Yb2SO (P4/mmm)
functional: GGA-PBEsol
remark: doubtful: it includes the strain energy of another functional's geometry
ΔH_mix relative to YbO (Fm-3m) and YbS (Fm-3m): 214.1 meV/atom